ordered zinc-blende In₀.₅Ga₀.₅As (space group P-4m2, No. 115), Siᵢ diffusion, +2 charge state by HSE06 hybrid DFT → energy barrier for migration within the (0 0 1) plane 0.89 eV
Na₄PbO₄ (sodium orthoplumbate) (space group P-1, No. 2), N-for-O substitution, site 2i at 0.34 0.35 0.97, in the growth that favours it most by r2SCAN with HSE06 band edges → E_form (E_F at midgap) 3.15 eV
Cr2TeO6 (space group P42/mnm), (100) surface, ending in 3 O over Cr2Te, from the bulk band edges by HSE06 hybrid DFT → ionization potential 8.73 eV
cubic diamond (carbon), (100) surface plane, terminated by C over C, from the bulk band edges by HSE06 hybrid DFT → ionization potential 6.50 eV [lab value: ionisation energy 5.33 eV (diamond, single crystal, (100) face, 2x1 reconstruction)]
β-lithium orthotantalate, H at an interstitial site by DD-RSH-CAM → trap level E_t − E_v (-1/+1) 5.87 eV, trap depth E_c − E_t (-1/+1) 2.07 eV
orthorhombic tin selenide (space group Pnma, No. 62), F-for-Se substitution by HSE06 hybrid DFT (remark: further charges may be stable) → trap level E_t − E_v (0/+1) 1.05 eV, trap depth E_c − E_t (0/+1) 0.00 eV
(011)-oriented B₄Cr₂MnMo₃ surface (space group Amm2, No. 38), terminated by Cr over B, Mo and Mn and, on the other side, terminated by B over Mo, Mo, B and Cr by r2SCAN meta-GGA → avg. surface energy γ_s 3.25 J m⁻², tensile surface stress averaged over both faces and all in-plane directions 3.2 N/m
(110)-oriented GeN₂Sr₂ surface (space group P4₂/mbc, No. 135), terminated by Ge over Sr by r2SCAN meta-GGA → γ_surf 0.67 J m⁻²
ordered Sc₀.₁₂₅Al₀.₈₇₅N (space group Cm, No. 8) by r2SCAN meta-GGA → formation energy -1.61 eV atom⁻¹
(001)-oriented ordered K₀.₇₅Li₀.₂₅Si surface (space group Pnma, No. 62), terminated by 2 K over KSi by r2SCAN meta-GGA → γ_surf 0.27 J m⁻²
tetragonal LaC2 (space group I4/mmm), (101) surface, ending in half a plane of La over C by r2SCAN meta-GGA → γ_surf 1.53 J m⁻²
AlCuSe₄Zn₂ (space group I-42m, No. 121), missing Cu atom, in the growth that favours it most by r2SCAN with HSE06 band edges → E_form (E_F at midgap) -0.13 eV
InGaZnO₄ (IGZO) (space group P2/m, No. 10), complex formed by a W-for-In substitution and a missing Ga atom, an ordered alloy by PBE0 (remark: W_In–v_Ga can rearrange into a lower defect) → trap level E_t − E_v (+1/+2) 1.05 eV
Cu₂O₅Sr₂ (space group Pbam, No. 55), dilute Rh dopant by r2SCAN meta-GGA (remark: it replaces Cu; with a chemical potential of -0.94 eV for the replaced atom) → solution energy E_sol (elemental solute reference) -1.66 eV
1T-tin disulfide, native S interstitial by r2SCAN+rVV10 with HSE06 band edges → trap level E_t − E_v (0/+1) 0.95 eV, trap depth E_c − E_t (0/+1) 1.37 eV
ordered InAs₀.₂₅P₀.₇₅ (space group Amm2, No. 38), neutral missing P atom, site 4d at 0 0.25 0.62, P-rich by r2SCAN+rVV10 → formation enthalpy 2.92 eV
I₁₂RhTb₇ (space group R-3, No. 148), Se-for-I substitution, site 18f at 0.05 0.18 0.84, in the growth that favours it most by r2SCAN+rVV10 with HSE06 band edges (remark: further charges may be stable) → formation energy in the -1 charge state with the Fermi level at the valence band maximum 1.05 eV
(20-1)-oriented MnV₁₀ surface (space group C2/m, No. 12), terminated by V over V, V, V, V and Mn by r2SCAN meta-GGA → local moment on the vanadium atoms nearest the surface 1.79 μB, local moment on the manganese atoms nearest the surface 2.23 μB
ordered Sr₀.₅Ca₀.₅F₂ (space group R-3m, No. 166), native Ca interstitial, in the growth that favours it most by r2SCAN with HSE06 band edges (remark: further charges may be stable) → formation energy in the +2 charge state with the Fermi level at the valence band maximum -11.39 eV, formation energy in the +1 charge state with the Fermi level at the valence band maximum -3.34 eV, formation energy in the 0 charge state with the Fermi level at the valence band maximum 5.12 eV
YMgAu4 (space group C2/m), (001) surface, ending in half a plane of Mg over Au by r2SCAN meta-GGA → half the trace of the surface stress tensor (tensile positive) 0.7 N/m
(010)-oriented La₂LiO₆Os surface (space group P2₁/c, No. 14), terminated by O over O by r2SCAN meta-GGA → γ_surf 1.22 J m⁻²
BaN₁₀Si₇ (space group Pc, No. 7), native N interstitial by r2SCAN with HSE06 band edges → trap level E_t − E_v (+1/+2) 0.63 eV, trap depth E_c − E_t (+1/+2) 4.64 eV, trap level E_t − E_v (0/+1) 1.62 eV, trap depth E_c − E_t (0/+1) 3.65 eV, trap level E_t − E_v (-1/0) 3.06 eV, trap depth E_c − E_t (-1/0) 2.21 eV
V₀.₀₆₂In₀.₉₃₈N (space group P6₃mc, No. 186), random solid solution by r2SCAN meta-GGA → average volume per atom 15.4 Å3/atom
(001)-oriented CoP₃Si₃ surface (space group P2₁, No. 4), terminated by Si over SiP, from the bulk band edges by r2SCAN meta-GGA → ionization potential 5.30 eV